Calculated properties

We ran r2SCAN+rVV10 with HSE06 band edges on I4/mmm Sm2O2Te(102) on Pm-3m SrTiO3(100) (remark: 4f levels left out) and found that its valence band offset E_v(film) − E_v(substrate) is 2.49 eV and its conduction band offset E_c(film) − E_c(substrate) is 1.18 eV.